Simulation summary

compound & space group & theory & formation enthalpy [eV per atom] \\
\hline
KBaLaWO6 & F-43m & HSE06 & -2.70 \\